NaMgAsO4 (I-4) was studied in r2SCAN+D3(BJ)-ATM, where its formation energy from the elements equals -2.10 eV/atom. Within DFT-PBEsol, Zn₃MgNa₂Rb₂As₄ (Fmm2) is found to have a formation energy from the elements of -0.45 eV/atom. Cs2AgInCl6 double perovskite (Fm-3m) was studied in DFT-r2SCAN, where its formation energy from the elements equals -1.69 eV/atom. Sr₅BaSe₂Te₄ (C2/m) was studied in DFT-PBEsol, where its formation energy from the elements equals -1.84 eV/atom. CsSbSTe (R3m) was studied in SevenNet-l3i5 (machine-learned potential), where its formation energy from the elements equals -0.60 eV/atom. Al₂LuYO₆ (R-3) was studied in DFT-PBEsol, where its formation energy from the elements equals -3.22 eV/atom. Rh₂Ba₂Si₃Ge₃ (C2) was studied in DFT-HSE06, where its formation energy from the elements equals -0.61 eV/atom. Mg2Hg4STe5 (P3m1) was studied in DFT-r2SCAN, where its formation energy from the elements equals -0.49 eV/atom. MoNiSn (P63/mmc) was studied in DFT-HSE06 (remark: doubtful: it includes the strain energy of another functional's geometry), where its formation energy from the elements equals 0.11 eV/atom. Within DFT-r2SCAN, Ga₂Ru₂YB (P4/mmm) is found to have a formation energy from the elements of -0.67 eV/atom. Within r2SCAN+D3(BJ)-ATM, Ga₃Zn₃SbAs₂S₃ (Cm) is found to have a formation energy from the elements of -0.63 eV/atom. NbTa₅C₂N₄ (Amm2) was studied in MACE-MPA-0 (machine-learned potential), where its formation energy from the elements equals -0.75 eV/atom. Within DFT-HSE06, Zr₃S₄Se₂ (Cm) (remark: doubtful: it includes the strain energy of another functional's geometry) is found to have a formation energy from the elements of -1.68 eV/atom. GaAlPSb (P2221) was studied in DFT (LDA), where its formation energy from the elements equals -0.28 eV/atom. PbPdLa (P6₃mc) was studied in DFT-r2SCAN, where its formation energy from the elements equals -0.80 eV/atom. NbSn2PtS8 (P2/m) was studied in HSE06+D3(BJ), where its formation energy from the elements equals -0.65 eV/atom. Within DFT-HSE06, Sn₃In₅Ni₄ (P-43m) is found to have a formation energy from the elements of -0.23 eV/atom. Within DFT (LDA), GaSrB₂S₆ (R-3) is found to have a formation energy from the elements of -0.78 eV/atom. ZnCd₂MgS₄ (P3m1) was studied in DFT-r2SCAN, where its formation energy from the elements equals -1.06 eV/atom. Sn3Si5 (I-42m) was studied in vdW-DF3-opt2, where its formation energy from the elements equals 0.14 eV/atom. alpha-ThSi2-type LaGe₂ (I4₁/amd) was studied in MACE-MPA-0 (machine-learned potential), where its formation energy from the elements equals -0.69 eV/atom. Ta3MoGa2C2 (P3m1) was studied in DFT-PBEsol, where its formation energy from the elements equals -0.49 eV/atom. Hf4NbMo (Cmmm) was studied in DFT-HSE06, where its formation energy from the elements equals 0.10 eV/atom. Within MACE-MPA-0 (machine-learned potential), RhReZr₂ (P4/mmm) is found to have a formation energy from the elements of -0.59 eV/atom. Mg₂Cu₃Ni (P-3m1) was studied in RPA@r2SCAN, where its formation energy from the elements equals 0.14 eV/atom. Within DFT-r2SCAN, Cd₄MgTe₅ (I-4) is found to have a formation energy from the elements of -0.66 eV/atom. Within PBEsol+D3(BJ), Rb2InBr5 (P4/mmm) is found to have a formation energy from the elements of -1.55 eV/atom. Ag₄HfMg (Cmmm) was studied in SevenNet-l3i5 (machine-learned potential), where its formation energy from the elements equals -0.05 eV/atom. RuSr₄N₄ (C2/c) was studied in DFT-HSE06, where its formation energy from the elements equals -0.39 eV/atom. Within r2SCAN+rVV10, CdHf₂C (R-3m) is found to have a formation energy from the elements of -0.68 eV/atom. GaNiFeMn (F-43m) was studied in DFT (LDA), where its formation energy from the elements equals -0.18 eV/atom. Within DFT-r2SCAN, BaS2 (I4/mcm) is found to have a formation energy from the elements of -1.67 eV/atom.